Computed values

formula & symmetry & case & functional & remark & ionisation energy [eV] \\
\hline
monoclinic GaInSe$_{3}$ & P2$_{1}$/m, #11 & free-standing 2D crystal, 1 layer & HSE12 & doubtful & 6.5 \\
Sn2PtS6 & C2/m & sheet, 2 layers & r2SCAN+D3(BJ)-ATM & - & 6.6 \\